Calculated properties

optB88-vdW predicts that WCo4NiSi9 in R3m has a density of states N(E) averaged over approximately E_F ± 0.4 eV of 0.321 states/eV per atom.
HSE06@PBE predicts that the (100) surface of Cd2SeTe in Pmn21 (8.9 Å film) has an electron affinity (EA) of 3.91 eV.
vdW-DF3-opt2 predicts that a neutral S vacancy (VS) (site 2 of 3) in NbW2S3Te3 in Cm (vs. pure elements, 27 atoms/cell) (remark: doubtful: it includes the strain energy of another functional's geometry) has an energy of formation of 3.27 eV.
GAM gives Sc8C3N in R-3m a density of states N(E) averaged over approximately E_F ± 0.4 eV of 0.627 states/eV per atom.